DFT results

[r²SCAN+rVV10] Cl-terminated Si(001)-2×1 (except at the reaction site), reaction SiHCl(g) → SiHCl* (addition to dangling bonds; the Si atom bridges the two sites) at the two atoms of one dimer (bare Si and bare Si), computational cell spanning 2.36 nm^2: length of the new Si-Si bond in the product (shorter of two) = 2.32 Å, length of the new Si-Si bond in the product (longer of two) = 2.32 Å